r2SCAN+U gives Ba4Ni4SiO3(PO4)(P2O7)3 in P1 a shear modulus of elasticity of 35 GPa and a Young's modulus (Y) of 87 GPa.
r2SCAN predicts that KLi2Ti4Si8O24 in P-1 has a shear modulus of elasticity of 28 GPa and a Young's modulus (Y) of 72 GPa.
r2SCAN predicts that FeB in Cmcm has a shear modulus of elasticity of 180 GPa and a Young's modulus (Y) of 437 GPa. As measured, FeB (orthorhombic, Pnma) has a Young's modulus of 588.4 GPa.
r2SCAN predicts that SrNiIrGaGe in P4/nmm has a shear modulus of elasticity of 34 GPa and a Young's modulus (Y) of 92 GPa.